Computed values

W2S3Se, two-dimensional (2D) nanosheet, -1% in-plane uniaxial strain perpendicular to the shortest lattice vector; GGA-PBEsol; theoretical direct band gap: 1.862 eV
Sn2ZrS6 (space group C2/m), ε_biax = -2.25% in the (001) plane; HSE06@PBE; theoretical direct band gap: 2.290 eV
brookite titanium dioxide (space group Pbca), -1.5% strain along [010], no Poisson relaxation; GGA-PBE; theoretical direct band gap: 2.307 eV [measured: unstrained TiO2 (brookite, Pbca): band gap 3.2 eV]
GaInSe2 (space group P-6m2); HSE03; theoretical direct band gap: 1.106 eV